First-principles data

- unsupported (010) nanosheet comprising 2 cationic layers of orthorhombic Pca21-Hf0.5Zr0.5O2, polar axis along c, alternating Hf and Zr planes, 2 H2O adsorbed per 27 Å² surface cell on each side: one-shot HSE06 on r2SCAN+rVV10 orbitals and geometries (remark: not checked against measurements) energy with respect to the bulk monoclinic (P21/c) phase and isolated H2O at 0 K 22.8 meV per cation